When TlSrHfTaO₆ (space group P4/nmm) is calculated with DFT-r2SCAN, the volume is 13.5 Å³ per atom. When YTiSbO₆ (space group Pna2₁) is calculated with DFT-r2SCAN, the formation energy is -2.88 eV per atom. We ran DFT-r2SCAN on Ag2PdO3 (space group Cm) and found that its formation energy is -0.32 eV per atom. We ran DFT-r2SCAN on the (110) surface of La3BiO7 (space group Cmcm) and found that its surface energy is 0.98 J/m². When Co₆NiCuB₄ (space group Pm) is calculated with DFT-r2SCAN, the volume is 8.7 Å³ per atom. When Ta₂OF₄ (space group Im3̄m) is calculated with r²SCAN, from the Fermi surface, the mean plasma frequency is 1.98 eV. When La2Zn3Ga6 (space group P-62m) is calculated with DFT-r2SCAN, the magnetic moment is 0.00 μB per atom. When BaSrB₄C₄ (space group I422) is calculated with DFT-r2SCAN, the density is 4.15 g/cm³, the energy above competing phases is 35 meV/atom and the cohesive energy is 6.21 eV/atom. When pseudobrookite MgTi₂O₅ is calculated with r²SCAN, of the electrons alone, at long wavelengths, the birefringence is 0.135 and the refractive index is 2.168. As measured, MgTi2O5 (Cmcm) has a refractive index of 2.23 (at 589 nm, greatest principal value). When Rb4Hf4Ge3O16 (space group R3m) is calculated with r²SCANh, the electronic permittivity is 2.43, the lowest optical vibration at Γ is 10 cm⁻¹ and the highest vibration at Γ, with the longitudinal shift is 871 cm⁻¹. When γ-Sr₃WO₆ is calculated with r²SCANh, of the electrons alone, at long wavelengths, the birefringence is 0.014 and the refractive index is 1.949. When Be₂SiO₄ (space group I4̄2d) (temperature: 300) is calculated with Boltzmann equation in r²SCAN, the mean lattice thermal conductivity at 300 K by the Boltzmann equation in r2SCAN is 85.65 W/(m K), the lattice thermal conductivity in its worst direction at 300 K by the Boltzmann equation in r2SCAN is 84.59 W/(m K), the ratio of the best direction's lattice thermal conductivity to the worst's at 300 K by the Boltzmann equation in r2SCAN is 1.02, the mean width of the phonons, as a share of their frequency, at 300 K by the Boltzmann equation in r2SCAN is 0.30 % and the share of the lattice thermal conductivity that is tunnelling between modes at 300 K by the Boltzmann equation in r2SCAN is 1.03 %. We ran DFT-PBEsol on Li₂Si₁₃C₁₃ (space group P3m1) and found that its magnetic moment is 0.00 μB per atom. When KScSiS₄ (space group C2/m) is calculated with HSEsol, the volume is 24.1 Å³ per atom. We ran r²SCAN+rVV10 on Li6PdSc2O7 (space group P-1) and found that its magnetic moment is 0.00 μB per atom. We ran Meep, on r²SCAN with the gap of HSE06 on Zr₂Ru₃Sb₂ (space group R3m) (gap: HSE06, wavelength: 450, period: 100, width: 30, height: 150) and found that its wire-grid extinction ratio at 450 nm is 41.5 dB and its wire-grid transmittance at 450 nm is 68 %. We ran r²SCAN+rVV10 on LiAlSnS₄ (space group I4̄) and found that its density is 2.92 g/cm³, its energy above competing phases is 47 meV/atom and its cohesive energy is 4.04 eV/atom. We ran DFT-r2SCAN on KBaBiUO7 (space group Imma) (temperature: 900, carriers: electrons, doping: 19) and found that its longitudinal modulus, as AMSET was given it is 163 GPa. When Re₃Al₂B (space group P4₁32) is calculated with DFT-r2SCAN, the density is 13.22 g/cm³, the energy above competing phases is 295 meV/atom, the cohesive energy is 6.08 eV/atom and the states at Fermi level is 0.86 per eV per atom. When ZnMnS₂ (space group Pmc2₁) is calculated with Boltzmann equation in the hybrid HSE06 (remark: without scattering by spins), the ratio of the best direction's lattice thermal conductivity to the worst's at 300 K by the Boltzmann equation in HSE06 is 1.17, the lattice thermal conductivity in HSE06 at 300 K in the worst direction is 19.2 W/(m K) and the mean lattice thermal conductivity at 300 K by the Boltzmann equation in HSE06 is 20.73 W/(m K). We ran r²SCAN+rVV10 on Pb₃La₂Sn₃S₁₂ (space group Pmc2₁) and found that its computed band gap is 0.95 eV. We ran r²SCAN+rVV10 on the (0001) surface of AlGe8Sb (space group R3m) and found that its surface energy is 1.10 J/m². We ran DFT-HSE06 on LiCuSb₂Te₄ (space group R3m) and found that its computed least direct gap is 0.92 eV. We ran DFT-HSE06 on MgHf(BO₃)₂ (space group R3̄) and found that its computed least direct gap is 6.97 eV.